Computed values

When Au1 C2 Si1 Ta4 (11-20) [P-6m2, no. 187] (7.9 Å slab) is calculated with r²SCAN, the γ_surf is 2.57 J/m2.
We ran EAM (force field) on Ag1 Co1 Zr4 (101) [P4/mcc, no. 124] (8.3 Å slab) and found that its γ_surf is 1.58 J/m2.
We ran r²SCAN on Cd1 Pb2 Se4 Sn1 (11-20) [R3m, no. 160] (4.2 Å slab) and found that its γ_surf is 0.17 J/m2.
We ran r²SCAN on the (010) surface of Ca2Rh2Sb [C2/c] (11.3 Å film) and found that its γ_surf is 1.22 J/m2.